Simulation summary

compound, symmetry, case, method, result, experimental value
tetragonal barium disilicide, I4_1/amd, -, PBE, D_calc 4.161 g/cm3; avg. NN distance rNN 2.674 Å; lattice parameter along the a axis 4.668 Å; lattice constant c 14.17 Å; avg. NN distance at the Ba site (12 neighbors) 3.444 Å, "BaSi2 (orthorhombic BaSi2 type, Pnma): density = 3.54 g/cm³"
rhombohedral HfLi8O6, R-3, (0001) in-plane biaxial strain of +1.6%, PBEsol, cell volume per atom 8.9 Å^3/atom, -
rhombohedral KNbO3, R3m, +2% biaxial strain in the (0001) plane, GW (G0W0 from PBEsol), calculated VBM–CBM gap 4.36 eV, -
Co2AgCu, P2/m, +2.25% biaxial strain in the (001) plane, PBEsol, net magnetic moment μ 0.83 Bohr magnetons per atom, -